Relaxed structures from a DFT study of a free-standing (100) film of 6 cation layers cut from antipolar orthorhombic (Pbca) Hf0.5Zr0.5O2; indexed on a 10.0 × 5.2 × 5.1 Å cell, Hf and Zr in alternate planes, with 1 × (O added as a peroxide) on each face per 27 Å² cell

They can include metastable forms, forms that only their symmetry keeps from distorting, and reference structures, such as a clean host or a free molecule. Many lattices were held, and may come from another functional. Learned potentials proposed many of the starting structures, and made any amorphous part.

A film (6 Hf, 26 O and 6 Zr atoms), relaxed in r2SCAN+rVV10:
38
Lattice="5.0634 0 0 0 5.2385 0 0 0 29" pbc="T T F"
O 2.946 0.3 7.029
O 1.87 1.34 6.996
O 4.962 3.585 7.281
Zr 3.657 2.225 7.941
Hf 1.193 4.886 8.242
O 2.487 3.438 9.045
O 5.035 1.248 9.1
O 2.423 0.819 9.547
O 0.167 3.959 9.87
Hf 1.334 2.366 10.595
Zr 3.936 0.075 10.696
O 3.19 2.057 11.527
O 0.569 0.774 11.687
O 3.091 4.577 12.344
O 0.653 3.305 12.382
Zr 3.838 2.756 13.306
Hf 1.273 5.027 13.368
O 5.051 1.228 14.313
O 2.522 1.342 14.253
O 2.549 3.847 14.686
O 0.015 3.961 14.747
Hf 1.264 2.408 15.632
Zr 3.761 0.137 15.694
O 1.883 0.686 16.617
O 4.508 1.958 16.655
O 1.968 3.394 17.313
O 4.41 4.677 17.473
Zr 3.665 2.694 18.304
Hf 1.203 4.986 18.404
O 2.368 1.341 19.129
O 0.113 3.439 19.453
O 2.565 3.868 19.9
O 0.048 0.82 19.955
Hf 1.344 2.267 20.758
Zr 3.943 4.845 21.058
O 2.638 0.966 21.718
O 4.654 2.92 21.971
O 0.667 3.961 22.004

A film (6 Hf, 26 O and 6 Zr atoms), relaxed in r2SCAN+rVV10:
38
Lattice="5.0634 0 0 0 5.2385 0 0 0 29" pbc="T T F"
O 2.965 0.307 7.019
O 1.89 1.347 6.987
O 4.981 3.589 7.267
Zr 3.676 2.231 7.933
Hf 1.211 4.89 8.231
O 2.504 3.444 9.038
O 5.053 1.249 9.089
O 2.444 0.823 9.537
O 0.177 3.959 9.851
Hf 1.349 2.37 10.584
Zr 3.953 0.075 10.686
O 3.204 2.059 11.528
O 0.59 0.771 11.662
O 0.669 3.305 12.36
O 3.119 4.583 12.352
Zr 3.84 2.763 13.312
Hf 1.29 5.03 13.341
O 0.012 1.234 14.277
O 2.519 1.349 14.265
O 2.542 3.864 14.712
O 0.027 3.977 14.7
Zr 3.798 0.184 15.648
Hf 1.244 2.447 15.654
O 4.435 1.951 16.58
O 1.976 0.716 16.684
O 4.503 4.474 17.335
O 1.873 3.242 17.41
Hf 1.153 5.099 18.297
Zr 3.746 2.831 18.385
O 4.943 1.25 19.1
O 2.644 4.378 19.477
O 0.079 3.972 19.889
O 2.604 1.775 19.951
Zr 3.936 0.357 20.786
Hf 1.481 3.038 21.021
O 0.167 1.67 21.694
O 3.224 3.856 22.013
O 2.141 4.891 21.995

A film (6 Hf, 26 O and 6 Zr atoms), relaxed in r2SCAN+rVV10:
38
Lattice="5.0634 0 0 0 5.2385 0 0 0 29.1" pbc="T T F"
O 4.377 1.249 7.021
O 0.398 2.284 7.04
O 2.371 4.297 7.346
Hf 1.057 0.431 8.012
Zr 3.668 2.985 8.251
O 2.462 1.358 9.148
O 4.998 4.407 9.08
O 4.957 1.769 9.559
O 2.667 3.871 9.945
Zr 3.859 0.218 10.653
Hf 1.389 2.482 10.741
O 0.67 0.621 11.614
O 3.097 1.852 11.717
O 0.553 3.338 12.341
O 3.167 4.57 12.47
Zr 3.798 2.808 13.408
Hf 1.302 5.068 13.369
O 0.009 1.251 14.301
O 2.497 1.362 14.361
O 0.033 3.981 14.739
O 2.521 3.87 14.799
Zr 3.795 0.189 15.693
Hf 1.228 2.449 15.731
O 4.426 1.951 16.631
O 1.977 0.719 16.76
O 4.496 4.472 17.383
O 1.861 3.241 17.486
Zr 3.733 2.838 18.448
Hf 1.141 5.102 18.359
O 4.927 1.253 19.156
O 2.636 4.388 19.541
O 2.596 1.788 20.02
O 0.068 3.977 19.952
Zr 3.926 0.366 20.849
Hf 1.472 3.049 21.088
O 0.159 1.678 21.755
O 3.215 3.868 22.079
O 2.132 4.903 22.06
